formula & space group & case & method & work function [eV] \\
\hline
Hf2ZrTiN4 & R-3m & (11-20) surface, 6.3 Å film & HSE06 & 3.09 \\